Calculated properties

3R-NbS2 (R3m), sheet, 2 layers; r²SCAN+rVV10; D(E) averaged from about 0.2 eV below to about 0.2 eV above E_F 0.921 states/eV per atom
LaAg₂ (Imma), (110) surface, d_slab = 8.0 Å; GGA-PBEsol; D(E) averaged from about 0.2 eV below to about 0.2 eV above E_F 0.895 states/eV per atom
V₂MnFe (P4/mmm), (110) surface, d_slab = 8.0 Å; GGA-PBEsol; D(E) averaged from about 0.2 eV below to about 0.2 eV above E_F 0.905 states/eV per atom; spin polarisation of the electronic states near the Fermi level -12.16 %
Janus PtSSe (P3m1); DFT-LDA (remark: doubtful); D(E) averaged from about 0.2 eV below to about 0.2 eV above E_F 0.172 states/eV per atom
NiIn₂ (I4/mcm), (101) surface, d_slab = 10.5 Å; RPBE (remark: doubtful); D(E) averaged from about 0.2 eV below to about 0.2 eV above E_F 0.604 states/eV per atom
fcc Ir (Fm-3m), (001) surface, 3.8 Å film; GGA-PBE; D(E) averaged from about 0.2 eV below to about 0.2 eV above E_F 1.810 states/eV per atom
PtSTe (P6₃mc), 2D slab, 2-layer; PBE+D3(BJ); D(E) averaged from about 0.2 eV below to about 0.2 eV above E_F 0.749 states/eV per atom
HfTiN₂ (P4/mmm), (110) surface, d_slab = 6.5 Å; r²SCAN; D(E) averaged from about 0.2 eV below to about 0.2 eV above E_F 0.416 states/eV per atom
WMoSb₂ (P-6m2); AM05; D(E) averaged from about 0.2 eV below to about 0.2 eV above E_F 0.531 states/eV per atom; average electron speed at the Fermi level 4.877 10⁵ m/s
KNaAu2 (P4/mmm), (110) surface, 8.0 Å film; DFT-LDA; D(E) averaged from about 0.2 eV below to about 0.2 eV above E_F 0.141 states/eV per atom
CoNiSi₂ (Pmm2); r²SCAN; D(E) averaged from about 0.2 eV below to about 0.2 eV above E_F 0.243 states/eV per atom; average electron speed at the Fermi level 5.193 10⁵ m/s; spin polarisation of the electronic states near the Fermi level -30.11 %; largest single-site spin moment (m_max) 0.570 Bohr magnetons
Zr, (10-10) film, about 11 Å thick, with Nb for the outermost Zr; DFT-LDA; D(E) averaged from about 0.2 eV below to about 0.2 eV above E_F 1.615 states/eV per atom
Sn (elemental tin), (110)-oriented slab, ca. 10 Å thick, outermost tin exchanged for indium; GGA-PBE (remark: doubtful); D(E) averaged from about 0.2 eV below to about 0.2 eV above E_F 0.433 states/eV per atom
BaSrRh₄Ge₄ (C2/m), (010) surface, d_slab = 8.4 Å; GGA-PBEsol; D(E) averaged from about 0.2 eV below to about 0.2 eV above E_F 0.539 states/eV per atom
Pt₂Ni (P-3m1), (0001) surface, d_slab = 19.4 Å; WC; D(E) averaged from about 0.2 eV below to about 0.2 eV above E_F 1.497 states/eV per atom; spin polarisation of the electronic states near the Fermi level -53.91 %; largest single-site spin moment (m_max) 0.918 Bohr magnetons
Fe2PtNi (Pmmm), (110) surface, 4.2 Å film; GGA-PBEsol; D(E) averaged from about 0.2 eV below to about 0.2 eV above E_F 1.180 states/eV per atom; spin polarisation of the electronic states near the Fermi level -63.18 %; largest single-site spin moment (m_max) 2.942 Bohr magnetons
TiAl (titanium monoaluminide) (P-6m2), (11-20) surface, d_slab = 10.1 Å; DFT-LDA; D(E) averaged from about 0.2 eV below to about 0.2 eV above E_F 0.902 states/eV per atom
PtNiGeSi (Pmc21), (010) surface, 5.9 Å film; GGA-PBEsol; D(E) averaged from about 0.2 eV below to about 0.2 eV above E_F 0.615 states/eV per atom
MoAlB MAB phase, (001) surface, d_slab = 6.2 Å; WC; D(E) averaged from about 0.2 eV below to about 0.2 eV above E_F 0.694 states/eV per atom
α-Sr2CrO4 (I4/mmm), (001) surface, 19.1 Å film; WC; D(E) averaged from about 0.2 eV below to about 0.2 eV above E_F 0.413 states/eV per atom; spin polarisation of the electronic states near the Fermi level 96.48 %; largest single-site spin moment (m_max) 1.684 Bohr magnetons
NbSTe (R3m), 2D slab, layer count 1; optB86b-vdW; D(E) averaged from about 0.2 eV below to about 0.2 eV above E_F 1.136 states/eV per atom
WMoC (I-4m2), (100) surface, d_slab = 4.3 Å; GGA-PBE; D(E) averaged from about 0.2 eV below to about 0.2 eV above E_F 0.565 states/eV per atom
ZrSeTe (P3m1); GGA-PBEsol; D(E) averaged from about 0.2 eV below to about 0.2 eV above E_F 0.266 states/eV per atom; average electron speed at the Fermi level 4.433 10⁵ m/s
Co₃Si (P6₃/mmc), (0001) surface, d_slab = 5.9 Å; GGA-PBEsol; D(E) averaged from about 0.2 eV below to about 0.2 eV above E_F 1.235 states/eV per atom; spin polarisation of the electronic states near the Fermi level -66.35 %; largest single-site spin moment (m_max) 1.367 Bohr magnetons
In (indium metal) (P6₃/mmc), (0001) surface, d_slab = 5.4 Å; WC; D(E) averaged from about 0.2 eV below to about 0.2 eV above E_F 0.669 states/eV per atom
Ti (titanium), (0001)-oriented slab, ca. 12 Å thick, outermost titanium exchanged for zirconium; GGA-PBEsol; D(E) averaged from about 0.2 eV below to about 0.2 eV above E_F 0.896 states/eV per atom
HfNbCN (R3m), (11-20) surface, d_slab = 6.3 Å; r²SCAN+rVV10 (remark: doubtful); D(E) averaged from about 0.2 eV below to about 0.2 eV above E_F 0.390 states/eV per atom
WPb₂ (P6₂22), (0001) surface, d_slab = 5.0 Å; GGA-PBEsol; D(E) averaged from about 0.2 eV below to about 0.2 eV above E_F 0.984 states/eV per atom
YAuPb, (110)-oriented slab, ~10 Å thick; r²SCAN; D(E) averaged from about 0.2 eV below to about 0.2 eV above E_F 0.398 states/eV per atom
PdPtSn8 (C222), (100) surface, 6.4 Å film; GGA-PBE; D(E) averaged from about 0.2 eV below to about 0.2 eV above E_F 0.319 states/eV per atom
PdSn, (100)-oriented slab, ~9 Å thick; PW91; D(E) averaged from about 0.2 eV below to about 0.2 eV above E_F 0.418 states/eV per atom
Li5Sn2 (R-3m), (0001) surface, 13.2 Å film; LDA (VWN); D(E) averaged from about 0.2 eV below to about 0.2 eV above E_F 0.482 states/eV per atom